compound & system & method & remark & isotropic ¹³C hyperfine coupling constant [MHz] & ¹³C anisotropic hyperfine parameter b (A∥ = a + 2b) [MHz] \\
\hline
4H-silicon carbide & carbon-vacancy pair ($\mathrm{C_{Si}}$–$\mathrm{V_{Si}}$), 4H polytype, charge -1, spin 3/2, on the hexagonal site of Si and the quasi-cubic site of Si, about Cs symmetry, nucleus: C with 1 C at 1.57 Å and 2 Si at 1.88 to 1.89 Å, with the most spin & r2SCAN on HSE06 geometries & in a test radical the isotropic part was over 25% off the all-electron value & 58.5 & 22.2 \\